Computed values

At the rev-vdW-DF2//r2SCAN+rVV10 level, the reaction O-Hf(C5H5)(NMe2)2* → O-HfH(C5H5)(NMe2)* + MeN=CH2 (β-hydride elimination; following O-H* + HfCp(NMe2)3 → O-Hf(C5H5)(NMe2)2* + HNMe2; the grafted Hf is bonded to one O of the surface) on OH-terminated α-cristobalite SiO2(101), 4.9 single SiOH/nm² (cell cross-section 1.63 nm² parallel to the surface) (remark: not checked against measurements; a lower path may exist) shows an activation energy barrier (Ea) of 1.99 eV, an Eb,rev referenced to the adsorbed products of 0.43 eV and a max(Ej − Ei) over all states i and later states j of the reaction path, including the desorbed state of 2.25 eV.
According to a collision-limit estimate on ωB97M(2)//PBE0-D3(BJ), the gas-phase reaction PCl2(OSiMe3) → PCl2 + OSiMe3 (remark: not checked against measurements) has a log₁₀ of the upper-bound high-pressure-limit rate coefficient in s⁻¹ at 200 °C of -28.3, a log₁₀ of the upper-bound high-pressure-limit rate coefficient in s⁻¹ at 300 °C of -19.9 and a log₁₀ of the upper-bound high-pressure-limit rate coefficient in s⁻¹ at 400 °C of -14.0.
According to ωB97M-V/SMD//B3LYP-D4, the aqueous cleavage of the Si-Si bond of SiF3-SiH3 (a cluster model of silicon) by water (3 further explicit waters, in pure water, associative path) (remark: this method missed its lab check) has a Gibbs energy of activation at 25 °C taken as the largest increase from the reactants or any preceding minimum of 99.2 kJ/mol and a log10 of the pseudo-first-order Eyring rate constant per bond in s⁻¹ at 25 °C in pure water of -4.6.
At the a mean-field microkinetic model on rev-vdW-DF2 (worse than guessing on published processes) level, thermal ALD of Al3Ti on Al-terminated Al3Ti(110) from Ti(CH3)2Cp2, then Al(CH3)3 (doses: 10 Pa for 2 s then 100 Pa for 10 s, with 5 s purges) (remark: this model missed its lab check; the model has no sink for the precursor's carbon, so any that stays limits growth; saturation is unsure, as dense layers rebuild the surface; no growth of Al3Ti, with solid TiC favoured; that may be false, as this functional puts deposition too far uphill) shows a net Al atom uptake per ALD cycle at 100 °C of 0.00 atoms/nm², a net Ti atom uptake per ALD cycle at 100 °C of 0.00 atoms/nm², a net Al atom uptake per ALD cycle at 200 °C of 0.00 atoms/nm² and a net Ti atom uptake per ALD cycle at 200 °C of 0.00 atoms/nm².